Calculated properties

PBEsol run on TaCo6Al5 (Cmmm) finished: net magnetic moment μ = 0.17 μ_B/atom
PBEsol run on Y2Au2ZnHg2 (P-1), ordering with P-1 symmetry, 25% of pairs unlike finished: atomic volume = 21.0 Å^3/atom
LDA run on Co7Ni3 (C2/m) (remark: doubtful: it includes the strain energy of another functional's geometry) finished: formation energy = 0.04 eV/atom
LDA run on CsKNaSb (P-3m1) finished: atomic volume = 37.7 Å^3/atom
HSE06 run on CaAu2SiSe4 (I222) finished: atomic volume = 27.7 Å^3/atom
r2SCAN run on SrY2S3 (Immm) finished: formation energy = -2.29 eV/atom
PET-OMat-S (machine-learned potential) run on LaMn2GeSi (I4mm), +0.5% biaxial strain parallel to (001) finished: E_strain = 0.402 meV/atom, ⟨σ∥⟩ (tension positive) = 0.719 GPa
LDA run on YNi4Cd (F-43m), +1% biaxial strain parallel to (001), zero out-of-plane strain finished: density of electronic states g(E) within roughly 0.2 eV on either side of the Fermi level = 0.804 states/eV per atom